DFT results

[r²SCAN+rVV10] orthorhombic Ca₂Cl₅Rb (space group Immm): hole effective mass along [100] = 4.7 m_e, m*h,∥c = 14 m_e, hole effective mass along [010] = 17 m_e
[r²SCAN+rVV10] monoclinic C₃H₅KN₄O₃S (space group P2₁/c): hole effective mass along [010] = 9.4 m_e, m*h,∥c = 12 m_e
[r²SCAN+U] Pb3FeF9·H2O (space group P-1): mh* along [11̄0] = 3.7 m_e, mh* along [110] = 13 m_e
[DFT-r2SCAN] orthorhombic BaO₆Si₂Sn (space group Cmcm): hole effective mass along [100] = 3.0 m_e, m*h,∥c = 9.1 m_e, hole effective mass along [010] = 20 m_e